{"compound": "monoclinic NiCoPt6Si8", "space_group": "Cm", "method": "DFT (PBEsol)", "DOS within ~0.4 eV of EF [states/eV per atom]": 0.255}
{"compound": "monoclinic MoTaS4", "space_group": "C2/m", "system": "-1.5% uniaxial strain along [010]", "method": "optB88-vdW", "remark": "doubtful", "DOS within ~0.4 eV of EF [states/eV per atom]": 0.428}
{"compound": "orthorhombic Au2FeMn", "space_group": "Pmmm", "method": "r2SCAN meta-GGA", "DOS within ~0.4 eV of EF [states/eV per atom]": 0.656, "largest local spin magnetic moment μ_spin [μ_B]": 4.081}
{"compound": "hexagonal Cr2Ta", "space_group": "P63/mmc", "system": "at 15 GPa", "method": "DFT (PBEsol)", "DOS within ~0.4 eV of EF [states/eV per atom]": 0.921}